DFT results

RPBE on rescaled PBEsol geometries run on hexagonal Ru [P6_3/mmc], atomic boron adsorbed on the (0001) surface, unreconstructed vicinal (01-19), ⟨terrace width⟩ = 10.5 Å, A-B alternating steps, B step close-packed with triangular microfacet, linear density one B per 8.1 Å of step, B at the step with 1, 1 and 2 Ru neighbours at the step edge, terrace and step foot respectively (remark: not checked against measurements) finished: energy relative to the most stable terrace site = -0.23 eV